{"formula": "LaMn2C2", "sg": "I4/mmm", "xc": "DFT (r2SCAN)", "bulk resistivity times mean free path along the axis where the product is largest [×10⁻¹⁶ Ω m²]": 19.0, "spin polarization of the current [%]": -5}
{"formula": "ScTiNiSi2", "sg": "C2/m", "xc": "DFT (r2SCAN)", "bulk resistivity times mean free path along the axis where the product is largest [×10⁻¹⁶ Ω m²]": 24.0}
{"formula": "TbNi12B6", "sg": "R-3m", "xc": "DFT (r2SCAN)", "bulk resistivity times mean free path along the axis where the product is largest [×10⁻¹⁶ Ω m²]": 14.7}
{"formula": "LaMgSn6", "sg": "P4/mmm", "xc": "DFT (r2SCAN)", "bulk resistivity times mean free path along the axis where the product is largest [×10⁻¹⁶ Ω m²]": 14.4}
{"formula": "ZrCoNi2", "sg": "P4/mmm", "xc": "DFT (r2SCAN)", "bulk resistivity times mean free path along the axis where the product is largest [×10⁻¹⁶ Ω m²]": 22.0, "spin polarization of the current [%]": -11}
{"formula": "W2MoMn5B2", "sg": "P4/mbm", "xc": "DFT (r2SCAN)", "bulk resistivity times mean free path along the axis where the product is largest [×10⁻¹⁶ Ω m²]": 31.5}
{"formula": "Sr3PtAu", "sg": "P21/c", "xc": "DFT (r2SCAN)", "bulk resistivity times mean free path along the axis where the product is largest [×10⁻¹⁶ Ω m²]": 53.0}
{"formula": "MgTa4Ru5", "sg": "P4/mmm", "xc": "DFT (r2SCAN)", "bulk resistivity times mean free path along the axis where the product is largest [×10⁻¹⁶ Ω m²]": 134, "spin polarization of the current [%]": 11}
{"formula": "BaPt2GeSi", "sg": "P4/nmm", "xc": "DFT (r2SCAN)", "bulk resistivity times mean free path along the axis where the product is largest [×10⁻¹⁶ Ω m²]": 49.7}
{"formula": "Ag3Zn4Ga2", "sg": "P3m1", "xc": "DFT (r2SCAN)", "bulk resistivity times mean free path along the axis where the product is largest [×10⁻¹⁶ Ω m²]": 14.2}
{"formula": "YPd2GeSi", "sg": "I4mm", "xc": "DFT (r2SCAN)", "bulk resistivity times mean free path along the axis where the product is largest [×10⁻¹⁶ Ω m²]": 15.1}
{"formula": "Y2MgC", "sg": "P63/mmc", "xc": "DFT (r2SCAN)", "bulk resistivity times mean free path along the axis where the product is largest [×10⁻¹⁶ Ω m²]": 55.2}
{"formula": "Ti5MnRu6", "sg": "Immm", "xc": "DFT (r2SCAN)", "bulk resistivity times mean free path along the axis where the product is largest [×10⁻¹⁶ Ω m²]": 18.5, "spin polarization of the current [%]": -26}
{"formula": "Sn5Te7", "sg": "C2/m", "xc": "r²SCAN+rVV10", "bulk resistivity times mean free path along the axis where the product is largest [×10⁻¹⁶ Ω m²]": 140}
{"formula": "YFe11Si", "sg": "C2/m", "xc": "DFT (r2SCAN)", "bulk resistivity times mean free path along the axis where the product is largest [×10⁻¹⁶ Ω m²]": 17.6, "spin polarization of the current [%]": 62}
{"formula": "ordered W0.5Mo0.5B", "sg": "I41md", "xc": "DFT (r2SCAN)", "bulk resistivity times mean free path along the axis where the product is largest [×10⁻¹⁶ Ω m²]": 14.4}